First-principles data

Q: What does HSE06 (relaxed in HSE06) give for V_O in a-In-Ga-Zn-O (In:Ga:Zn = 1:1:4) (Fermi level at the conduction band minimum, against ½O2) (remark: a learned potential made the glass; not checked against measurements)?
A: The inter-sample standard deviation of the defect formation energy at its most stable site, charge +2 is 0.16 eV and the inter-sample standard deviation of the defect formation energy at its most stable site, charge 0 is 0.19 eV.

Task: estimate the DD-PBE0 result for oxygen vacancy in amorphous Ga–Zn–O (Ga:Zn = 5:1) (Fermi level at the conduction band minimum, against ½O2) (remark: a learned potential made the glass; not checked against measurements).
Answer: inter-sample standard deviation of the defect formation energy at its most stable site, charge +2 0.26 eV and inter-sample standard deviation of the defect formation energy at its most stable site, charge 0 0.18 eV

Task: estimate the HISS result for oxygen vacancy in amorphous In–Ga–O (In:Ga = 1:5) (Fermi level at the conduction band minimum, against ½O2) (remark: a learned potential made the glass; not checked against measurements).
Answer: inter-sample standard deviation of the defect formation energy at its most stable site, charge +2 0.18 eV and inter-sample standard deviation of the defect formation energy at its most stable site, charge 0 0.27 eV

Task: estimate the HSE06 hybrid DFT result for interstitial H in amorphous In-Ga-O with an In/Ga atomic ratio of 2/1 (Fermi level at the conduction band minimum, against ½H2) (remark: a learned potential made the glass; not checked against measurements).
Answer: inter-sample standard deviation of the defect formation energy at its most stable site, charge +1 0.13 eV and sample-to-sample standard deviation of the defect formation energy at the lowest-energy site (q = -1, only hydride configurations counted at q = -1) 0.21 eV